First-principles data

| compound | symmetry | system | method | remark | result |
|---|---|---|---|---|---|
| Zr2PtGa2 | P4/mbm | neutral Zr-on-Ga antisite, 30-atom cell, from the pure elements | PET-OMAD-S (machine-learned potential) | - | formation energy 2.56 eV |
| monoclinic Co3CuAl4 | P2/m | - | r²SCAN | - | near-Fermi-level density of states (DOS, window half-width ≈ 0.2 eV) 0.507 states/eV per atom |
| zircon ScVO4 | - | tungsten substitutional on scandium (W_Sc), 1 out of 6 | GGA-PBEsol | doubtful: the cell isn't fully relaxed | energy of substitution 6.27 eV |
| CuCr4AlSe8 | F-43m | I substituting for Se (next to 3 Cr and 1 Cu), 6.25% I | HSE | - | calculated maximum gap around the Fermi energy 0.683 eV; calculated highest occupied to lowest unoccupied eigenvalue gap 0.000 eV; total spin moment ms of the cell 25 μB; maximum atom-resolved spin moment 3.400 μB |